Computed values

When the strontium calcium tin oxide SrCaSn₂O₆ (P4/mmm) is calculated with DFT (PBE), the ρ_calc is 5.645 g cm⁻³, the mean nearest-neighbor separation is 2.202 angstrom, the lattice parameter along the a axis is 4.078 angstrom, the lattice constant c is 8.155 angstrom and the mean bond length between the Sn site and its 6 nearest neighbours is 2.039 angstrom.
When PbSi₇C₈ (P3m1) (under 16 GPa) is calculated with MACE-MPA-0+D3(BJ) (machine-learned potential), the mean atomic volume is 11 Å3/atom.
When the tungsten tantalum telluride WTaTe₄ (P6̄m2) is calculated with rev-vdW-DF2, the ρ_calc is 9.249 g cm⁻³, the mean nearest-neighbor separation is 2.770 angstrom, the lattice parameter along the a axis is 3.605 angstrom, the lattice constant c is 13.96 angstrom and the mean bond length between the Ta site and its 6 nearest neighbours is 2.792 angstrom.
When the indium gallium aluminum arsenide In₃Ga₂AlAs₆ (C222) is calculated with DFT (r2SCAN), the polycrystalline shear wave velocity is 2.632 km/s and the Debye temperature from elastic wave velocities is 296.0 K.
When 10H-zinc(II) sulfide (P6₃mc) is calculated with DFT (PBEsol), the calculated minimum direct energy gap is 2.099 eV. When ZnS (sphalerite, F-43m) is measured, the band gap is 3.6 eV (at Γ).
When the aluminum yttrium oxide AlYO₃ (P3m1) is calculated with DFT (PBEsol) (remark: without LO-TO splitting), the highest-frequency Γ mode without LO–TO splitting is 730 1/cm.
We ran DFT (PBEsol) on the barium strontium hafnium oxide Ba₂SrHf₃O₉ (Cmmm) (under 20 GPa) and found that its lattice parameter along the a axis is 5.673 angstrom, its lattice parameter b is 16.99 angstrom, its lattice constant c is 4.007 angstrom, its ρ_calc is 8.955 g cm⁻³, its mean nearest-neighbor separation is 2.162 angstrom and its mean bond length between the Hf site and its 6 nearest neighbours is 2.004 angstrom.
We ran LAK on YLuSi2O7 (C2) and found that its effective mass of electrons is 0.51 m₀.